{"formula": "β-Si3N4(0001) (6.0 NH2/nm², 6.0 NH/nm²)", "case": "N atom (in Cl5H5HfN3Si2; bonded to 2 H, Si and Hf; donating an H bond to Cl) of the adsorbed product of the step Hf-N-H* + Si2Cl6 → Hf-N-Si(SiCl3)Cl2* + HCl (earlier: HfCl4 binds at N-H and loses Cl as HCl, then NH3 replaces the grafted group's Cl with NH2, releasing HCl (three times); SiCl3 = trichlorosilyl), θ = 0.67 nm⁻²", "xc": "HSE06 ΔSCF on r2SCAN+rVV10 geometries", "remark": "its lab check passed, but had no case like this; the product may have lower forms", "core-level N 1s binding energy (from the vacuum level of the adsorbate-free surface, calibrated to one measured line) [eV]": 402.08, "core-level N 1s binding-energy shift (relative to the substrate's own line) [eV]": 1.64}